DFT results

Calculations on Al_{Si} in Y2Cu3Si (Pmm2) (1 of 4 replaced) with GAM (remark: doubtful: it relaxed to a cell whose proportions differ from the given one's by over 8%) yield a near-Fermi-level density of states (DOS, window half-width ≈ 0.4 eV) of 0.607 states/eV per atom.
Calculations on Pb_{Pt} in Pt3Bi2Se2 (I2_13) (1 of 12 replaced) with TM yield a near-Fermi-level density of states (DOS, window half-width ≈ 0.4 eV) of 0.327 states/eV per atom.
With vdW-DF3-opt1, we obtain for Bi_{In} in Sc3InS (R-3m) (1 of 7 replaced) a near-Fermi-level density of states (DOS, window half-width ≈ 0.4 eV) of 0.790 states/eV per atom.
Calculations on W_{Mo} in MoAl5 (P6_322) (1 of 6 replaced) with rVV10 yield a near-Fermi-level density of states (DOS, window half-width ≈ 0.4 eV) of 0.197 states/eV per atom.